DFT results

Formula	Space group	Case	Theory	Workfunction [eV]
AgIr3Sc4(11-20) slab	R-3m	d_slab = 11.4 Å	DFT-LDA	3.60